We ran DFT-HSE06 on a Mg_Ga-Ga_i pair in beta-Ga2O3 in C2/m (charge +1, spin 1/2, on the Ga site with 6 O at a mean 2.00 Å, about C1 symmetry, nucleus: O with 4 Ga at 1.91 to 2.19 Å, 2.92 Å from the atom with the most spin) (remark: this charge is never the stable one) and found that its isotropic ¹⁷O hyperfine coupling a is -77.9 MHz, its axial ¹⁷O hyperfine coupling b (A∥ = a + 2b) is -9.64 MHz, its quadrupole coupling eQVzz/h of ¹⁷O is -2.81 MHz, its field-gradient asymmetry η is 0.59, its net spin on the atom (in its Voronoi cell) is 0.068 electrons and its net s spin on the atom (in its PAW sphere) is 0.009 electrons.
We ran PBEsol on HSE06 geometries on Ga on Al's site next to a vacancy of Al in θ-Al2O3 in C2/m (charge -2, spin 1/2, on the Al site with 4 O at a mean 1.77 Å and the Al site with 4 O at a mean 1.77 Å, about C1 symmetry, nucleus: O with 4 Al at 1.80 to 2.07 Å, 2.62 Å from the atom with the most spin) and found that its isotropic ¹⁷O hyperfine coupling a is -4.41 MHz, its axial ¹⁷O hyperfine coupling b (A∥ = a + 2b) is -7.06 MHz, its quadrupole coupling eQVzz/h of ¹⁷O is -0.88 MHz and its net spin on the atom (in its Voronoi cell) is 0.041 electrons.
When a La_Hf-Nb_Hf pair in monoclinic HfO2 in P2_1/c (charge +2, spin 1, about C1 symmetry, nucleus: O with 3 Hf at 2.13 to 2.16 Å, 1 O at 2.36 Å and 1 La at 2.37 Å, 2.36 Å from the atom with the most spin) is calculated with DFT-HSE06, the isotropic ¹⁷O hyperfine coupling a is -3.66 MHz, the axial ¹⁷O hyperfine coupling b (A∥ = a + 2b) is -5.34 MHz, the net spin on the atom (in its Voronoi cell) is 0.058 electrons, the net s spin on the atom (in its PAW sphere) is 0.001 electrons and the net p spin on the atom (in its PAW sphere) is 0.053 electrons.
When a Si_Hf-Si_Hf pair in zircon-type HfSiO4 (charge -1, spin 1/2, about C1 symmetry, nucleus: O with 2 Si at 1.66 to 1.67 Å and 1 Hf at 2.31 Å, 1.67 Å from the atom with the most spin) is calculated with DD-PBE0 on HSE06 geometries (remark: this charge is never the stable one), the isotropic ¹⁷O hyperfine coupling a is -37.8 MHz, the axial ¹⁷O hyperfine coupling b (A∥ = a + 2b) is -6.30 MHz, the quadrupole coupling eQVzz/h of ¹⁷O is -4.85 MHz and the net spin on the atom (in its Voronoi cell) is 0.037 electrons.
We ran r2SCAN on HSE06 geometries on Ni_Y in cubic Y2O3 in Ia-3 (charge -2, spin 1/2, on the Y site with 6 O at a mean 2.28 Å, about C1 symmetry, nucleus: O with 4 Y at 2.25 to 2.31 Å, 3.64 Å from the atom with the most spin) (remark: in a test radical the isotropic part was over 25% off the all-electron value) and found that its isotropic ¹⁷O hyperfine coupling a is 4.21 MHz and its axial ¹⁷O hyperfine coupling b (A∥ = a + 2b) is 0.73 MHz.
We ran r2SCAN on HSE06 geometries on Mo_Zr in monoclinic ZrO2 in P2_1/c (charge +1, spin 1/2, about C1 symmetry, nucleus: O with 1 Mo at 2.03 Å and 3 Zr at 2.20 to 2.33 Å, 2.03 Å from the atom with the most spin) (remark: in a test radical the isotropic part was over 25% off the all-electron value) and found that its isotropic ¹⁷O hyperfine coupling a is -1.15 MHz and its axial ¹⁷O hyperfine coupling b (A∥ = a + 2b) is -3.44 MHz.
When P on Si's site next to Zr on Si's site in α-quartz SiO2 in P3221 (charge 0, spin 1/2, about C1 symmetry, nucleus: O with 1 Si at 1.63 Å, 1 P at 1.73 Å and 1 Zr at 2.76 Å, 1.73 Å from the atom with the most spin) is calculated with DFT-HSE06 (remark: this charge is never the stable one), the isotropic ¹⁷O hyperfine coupling a is -151 MHz, the axial ¹⁷O hyperfine coupling b (A∥ = a + 2b) is -27.7 MHz, the quadrupole coupling eQVzz/h of ¹⁷O is -5.83 MHz, the field-gradient asymmetry η is 0.62, the net spin on the atom (in its Voronoi cell) is 0.172 electrons and the net s spin on the atom (in its PAW sphere) is 0.017 electrons.
When Y_Zr in ordered Hf0.5Zr0.5O2 in Pc (polar orthorhombic phase, Hf and Zr in alternate (001) planes, charge 0, spin 1/2, about C1 symmetry, nucleus: O with 2 Hf at 2.11 to 2.16 Å, 1 Y at 2.38 Å and 1 O at 2.39 Å, with the most spin) is calculated with DD-PBE0 on HSE06 geometries (remark: a lower, rearranged state exists), the isotropic ¹⁷O hyperfine coupling a is -44.2 MHz, the axial ¹⁷O hyperfine coupling b (A∥ = a + 2b) is -98.2 MHz, the quadrupole coupling eQVzz/h of ¹⁷O is -10.7 MHz and the net spin on the atom (in its Voronoi cell) is 0.632 electrons.
We ran DFT-HSE06 on Ga on Mg's site next to a vacancy of Mg in MgO in Fm-3m (charge 0, spin 1/2, about Cs symmetry, nucleus: O with 5 Mg at 2.13 to 2.23 Å, with the most spin) (remark: HSE06, which gave the structure, may spread the hole too far) and found that its isotropic ¹⁷O hyperfine coupling a is -47.2 MHz, its axial ¹⁷O hyperfine coupling b (A∥ = a + 2b) is -116 MHz, its quadrupole coupling eQVzz/h of ¹⁷O is -14.5 MHz, its field-gradient asymmetry η is 0.01, its net spin on the atom (in its Voronoi cell) is 0.779 electrons and its net s spin on the atom (in its PAW sphere) is 0.012 electrons.
When a N_O-N_O pair in hexagonal La2O3 (charge +2, spin 1, on the O site with 6 La at a mean 2.73 Å and the O site with 4 La at a mean 2.39 Å, about Cs symmetry, nucleus: O with 6 La at 2.61 to 2.88 Å, 4.11 Å from the atom with the most spin, mean of 2 alike) is calculated with PBEsol on HSE06 geometries, the isotropic ¹⁷O hyperfine coupling a is -0.62 MHz, the axial ¹⁷O hyperfine coupling b (A∥ = a + 2b) is -0.71 MHz, the quadrupole coupling eQVzz/h of ¹⁷O is 0.51 MHz and the net spin on the atom (in its Voronoi cell) is 0.011 electrons.
When Ir_Ti in rutile TiO2 (charge +1, spin 1, about D2h symmetry, nucleus: O with 1 Ir at 1.91 Å and 2 Ti at 2.04 to 2.05 Å, 1.91 Å from the atom with the most spin, mean of 2 alike) is calculated with DD-PBE0 on HSE06 geometries, the isotropic ¹⁷O hyperfine coupling a is -3.41 MHz, the axial ¹⁷O hyperfine coupling b (A∥ = a + 2b) is -7.52 MHz, the quadrupole coupling eQVzz/h of ¹⁷O is -4.21 MHz and the net spin on the atom (in its Voronoi cell) is 0.180 electrons.
We ran PBEsol on HSE06 geometries on a N_O-N_O pair in sinoite (Si2N2O) (charge +1, spin 1/2, about Cs symmetry, nucleus: O with 2 Si at 1.62 Å, 4.01 Å from the atom with the most spin) and found that its isotropic ¹⁷O hyperfine coupling a is -0.67 MHz, its axial ¹⁷O hyperfine coupling b (A∥ = a + 2b) is -0.77 MHz, its quadrupole coupling eQVzz/h of ¹⁷O is -4.92 MHz and its net spin on the atom (in its Voronoi cell) is 0.005 electrons.